{"compound": "trigonal Cu2GaAlO4", "space_group": "P-3m1", "system": "+1% axial strain in the [11-20] direction", "method": "DFT-PBEsol", "lowest zone-center optical phonon frequency (negative if imaginary) [1/cm]": 60.56, "one-third of the trace of the high-frequency dielectric tensor": 5.764, "n_∞ (orientational average)": 2.401}
{"compound": "GeBiSbS4", "space_group": "R3m", "method": "DFT (LDA)", "lowest zone-center optical phonon frequency (negative if imaginary) [1/cm]": 52.71}